First-principles data

Compound & Space group & Theory & Remark & Magnetic moment [μ_B/atom] \\
\hline
tetragonal Pa3Se2Si5 & I4/mmm, tetragonal & DFT-r2SCAN & - & 0.00 \\
triclinic AuLu12O28Ta3 & P-1, triclinic & r2SCANh & - & 0.00 \\
cubic CdSSe & P213, cubic & DFT-r2SCAN & - & 0.00 \\
Sc2Hf3C4N & R-3m & DFT-r2SCAN & - & 0.00 \\
tetragonal AlGd3MgN2O10Si3 & I41/a, tetragonal & DFT-r2SCAN & the magnetic order is undecided & 0.00 \\
cubic LiMg3Pd8Sn4 & Pm-3m, cubic & DFT-r2SCAN & - & 0.00 \\
orthorhombic AlO4RbTi & Pna21, orthorhombic & r2SCAN+rVV10 & - & 0.00 \\
cubic Li2O4S & Fd-3m, cubic & DFT-r2SCAN & - & 0.00 \\
rhombohedral ordered HfPtSn0.5Ge0.5 & R3m, rhombohedral & r2SCAN+rVV10 & - & 0.00 \\
tetragonal InLiS6Zr2 & I41/amd, tetragonal & r2SCAN+rVV10 & - & 0.00 \\
HfN & P63/mmc & DFT-r2SCAN & - & 0.00 \\
tetragonal AgHgLiS4Sn & I-4, tetragonal & DFT-r2SCAN & - & 0.00 \\
hexagonal Ba3DyO9Ru2 & P63/mmc, hexagonal & DFT-r2SCAN & 4f moments left out & 0.00 \\
Zr9N10 & R-3m & DFT-r2SCAN & - & 0.00 \\
hexagonal BInIr2 & P-62m, hexagonal & DFT-r2SCAN & - & 0.00 \\
triclinic FH5K6S4Si2 & P1, triclinic & DFT-HSE06 & - & 0.00 \\
tetragonal PbTe32Zn31 & P-4m2, tetragonal & r2SCAN+rVV10 & - & 0.00 \\
tetragonal Ag4Au11Ni & I4/mmm, tetragonal & DFT-r2SCAN & - & 0.00 \\
orthorhombic CoNiSc & Imma, orthorhombic & DFT-r2SCAN & - & 0.36 \\
BaSnN2 & Cmce & r2SCAN+rVV10 & - & 0.00 \\
olivine-type Cd2GeO4 & Pnma, orthorhombic & DFT-r2SCAN & - & 0.00 \\
cubic BiO2 & F-43m, cubic & DFT-r2SCAN & - & 0.00 \\
Mg3ZnO4 & Cm & DFT-r2SCAN & - & 0.00 \\
L12 Cu3Ag & Pm-3m & r2SCAN+rVV10 & - & 0.00 \\
monoclinic C5Ta2Ti4 & C2/m, monoclinic & DFT-r2SCAN & - & 0.00 \\
Y2ZrO5 & Cmcm & DFT-r2SCAN & - & 0.00 \\
orthorhombic La4O4S2Se & Amm2, orthorhombic & r2SCAN+rVV10 & - & 0.00 \\
HoWO4Cl & C2/m & DFT-r2SCAN & 4f moments left out & 0.00 \\
trigonal Au2Bi3La5Sb2 & P-3m1, trigonal & r2SCAN+D4 & - & 0.00 \\
KBiTeS & P21/c & r2SCAN+rVV10 & - & 0.00 \\
tetragonal Ag3S4Ta & I-42m, tetragonal & DFT-r2SCAN & - & 0.00 \\
triclinic CuHfLiNd3O28S4Te4 & P1, triclinic & r2SCAN+U & 4f moments left out; the magnetic order is undecided & 0.02 \\